Pd3 Ta4 Te16 in C2/m, #12, structure optimized with r2SCAN, axes chosen so that a > c > b by r²SCAN with spin–orbit coupling + Boltzmann transport with a constant mean free path (remark: not checked against measurements; without dispersion, so weakly bound layers or chains may lie too far apart) => transverse orbital magnetoresistance Δρ/ρ (averaged over three axes, with field times mean free path at 100 T nm) 1.7 %, transverse orbital magnetoresistance Δρ/ρ (averaged over three axes, with field times mean free path at 1000 T nm) 57 %, longitudinal orbital magnetoresistance Δρ/ρ (averaged over three axes, with field times mean free path at 100 T nm) 1.2 %, longitudinal orbital magnetoresistance Δρ/ρ (averaged over three axes, with field times mean free path at 1000 T nm) 39 %
amorphous In-Ga oxide (In:Ga = 1:1), O atom (bonded to 1 In and 2 Ga; 3.82 Å from the defect) at an O vacancy (charge +2; the missing O was bonded to 1 In and 2 Ga; nearest metals Ga at 1.8 Å, In at 1.9 Å, Ga at 2.9 Å, Ga at 3.2 Å and In at 3.7 Å) by LAK on r²SCAN geometries (remark: such values missed their lab check; a learned potential made the glass) => quadrupole coupling C_Q of ¹⁷O 4.71 MHz
GaSb (space group F-43m) doped with 5.5×10²⁰ cm⁻³ Sn occupying 3.12% of the Ga sublattice, ordered neutral dopants, r2SCAN+rVV10 lattice parameters of the pristine host, spin-orbit coupling neglected by DFT-r2SCAN (remark: the same calculation in HSE06 missed its lab check) => calculated change in the band gap (undoped host with as many electrons in jellium) 0.000 eV
acac* + H2O2* → Hacac* + OOH* on Cu(111), Hacac: acetylacetone (enol), acac: acetylacetonate by rev-vdW-DF2 (remark: not checked against measurements) => reaction energy (each species adsorbed separately) -0.20 eV